First-principles data

## monoclinic LaPt2Ge2 [No. 14], r2SCAN-optimized geometry with lattice parameters b < c < a
PBEsol + Boltzmann transport with a constant mean free path results
remark: the same calculation in r2SCAN missed its lab check; so anisotropic that a polycrystal's value can lie far from the mean
apparent carrier density from the size of the mean Hall coefficient at 295 K: 7.34 ×10²² cm⁻³
Hall mobility at 295 K per nm of mean free path: 0.412 cm²/(V s)

## LuNiPb intermetallic [No. 189], r2SCAN-relaxed structure
HSE06 + Boltzmann transport with a constant mean free path results
remark: the same calculation in r2SCAN missed its lab check; so anisotropic that a polycrystal's value can lie far from the mean
apparent carrier density from the size of the mean Hall coefficient at 295 K: 0.515 ×10²² cm⁻³
Hall mobility at 295 K per nm of mean free path: 5.22 cm²/(V s)

## Lu3Ru intermetallic [No. 62], structure optimized with r2SCAN, axes chosen so that b > a > c
r²SCAN + Boltzmann transport with a constant mean free path results
remark: this method missed its lab check; the bands' parts of the mean Hall coefficient nearly cancel, so unequal scattering could change even its sign
apparent carrier density from the size of the mean Hall coefficient at 295 K: 0.841 ×10²² cm⁻³
Hall mobility at 295 K per nm of mean free path: 1.97 cm²/(V s)

## LiIrIn2 intermetallic [No. 225], r2SCAN-relaxed structure
HSE06 + Boltzmann transport with a constant mean free path results
remark: the same calculation in r2SCAN missed its lab check
apparent carrier density from the size of the mean Hall coefficient at 295 K: 8.40 ×10²² cm⁻³
Hall mobility at 295 K per nm of mean free path: 0.765 cm²/(V s)

## CaAu2 [Imma], r2SCAN structure, axes a < b < c
HSE06 + Boltzmann transport with a constant mean free path results
remark: the same calculation in r2SCAN missed its lab check
apparent carrier density from the size of the mean Hall coefficient at 295 K: 1.39 ×10²² cm⁻³
Hall mobility at 295 K per nm of mean free path: 2.96 cm²/(V s)

## RhGa3 intermetallic [No. 63], r²SCAN geometry, a < c < b setting
r²SCAN + Boltzmann transport with a constant mean free path results
remark: this method missed its lab check
apparent carrier density from the size of the mean Hall coefficient at 295 K: 2.73 ×10²² cm⁻³
Hall mobility at 295 K per nm of mean free path: 1.43 cm²/(V s)

## primitive tetragonal LuRh4B4, r2SCAN-relaxed structure
PBEsol + Boltzmann transport with a constant mean free path results
remark: the same calculation in r2SCAN missed its lab check
apparent carrier density from the size of the mean Hall coefficient at 295 K: 5.47 ×10²² cm⁻³
Hall mobility at 295 K per nm of mean free path: 0.843 cm²/(V s)

## ReCoB (rhenium cobalt boride) [No. 62], r²SCAN meta-GGA geometry, axes labelled c, a, b from longest to shortest
r²SCAN + Boltzmann transport with a constant mean free path results
remark: this method missed its lab check; so anisotropic that a polycrystal's value can lie far from the mean
apparent carrier density from the size of the mean Hall coefficient at 295 K: 3.16 ×10²² cm⁻³
Hall mobility at 295 K per nm of mean free path: 1.46 cm²/(V s)

## La2Zn17 intermetallic [No. 166], r2SCAN-relaxed structure
LAK + Boltzmann transport with a constant mean free path results
remark: the same calculation in r2SCAN missed its lab check
apparent carrier density from the size of the mean Hall coefficient at 295 K: 2.57 ×10²² cm⁻³
Hall mobility at 295 K per nm of mean free path: 1.12 cm²/(V s)

## SrPdIn4 intermetallic [No. 63], r²SCAN geometry, a < c < b setting
LAK + Boltzmann transport with a constant mean free path results
remark: the same calculation in r2SCAN missed its lab check
apparent carrier density from the size of the mean Hall coefficient at 295 K: 4.59 ×10²² cm⁻³
Hall mobility at 295 K per nm of mean free path: 0.799 cm²/(V s)

## dinickel boride (Ni2B) [No. 140], r2SCAN-relaxed structure
HSE06 + Boltzmann transport with a constant mean free path results
remark: the same calculation in r2SCAN missed its lab check
apparent carrier density from the size of the mean Hall coefficient at 295 K: 20.8 ×10²² cm⁻³
Hall mobility at 295 K per nm of mean free path: 0.389 cm²/(V s)

## Nb4N5 [I4/m], r2SCAN structure
HSE06 + Boltzmann transport with a constant mean free path results
remark: the same calculation in r2SCAN missed its lab check; so anisotropic that a polycrystal's value can lie far from the mean
apparent carrier density from the size of the mean Hall coefficient at 295 K: 0.928 ×10²² cm⁻³

## Ca3Pb intermetallic [No. 221], r2SCAN-relaxed structure
LAK + Boltzmann transport with a constant mean free path results
remark: the same calculation in r2SCAN missed its lab check; its Fermi surface is small, so slight doping could change this greatly; it has a gap, or nearly one, in some functional, so may be no metal; the lattice has imaginary phonons at 295 K in one or more functionals
apparent carrier density from the size of the mean Hall coefficient at 295 K: 0.0578 ×10²² cm⁻³
Hall mobility at 295 K per nm of mean free path: 2.45 cm²/(V s)

## YIrGe2 (yttrium iridium germanide) [No. 71], r2SCAN-optimized geometry with lattice parameters a < b < c
LAK + Boltzmann transport with a constant mean free path results
remark: the same calculation in r2SCAN missed its lab check; so anisotropic that a polycrystal's value can lie far from the mean
apparent carrier density from the size of the mean Hall coefficient at 295 K: 1.18 ×10²² cm⁻³
Hall mobility at 295 K per nm of mean free path: 2.05 cm²/(V s)

## Zr3Au2Al intermetallic [No. 227], r2SCAN-relaxed structure
LAK + Boltzmann transport with a constant mean free path results
remark: the same calculation in r2SCAN missed its lab check
apparent carrier density from the size of the mean Hall coefficient at 295 K: 1.07 ×10²² cm⁻³
Hall mobility at 295 K per nm of mean free path: 1.92 cm²/(V s)

## V3GeN [Cmcm], r2SCAN structure, axes a < c < b
LAK + Boltzmann transport with a constant mean free path results
remark: the same calculation in r2SCAN missed its lab check; a lower, magnetic state may exist
apparent carrier density from the size of the mean Hall coefficient at 295 K: 4.15 ×10²² cm⁻³
Hall mobility at 295 K per nm of mean free path: 1.26 cm²/(V s)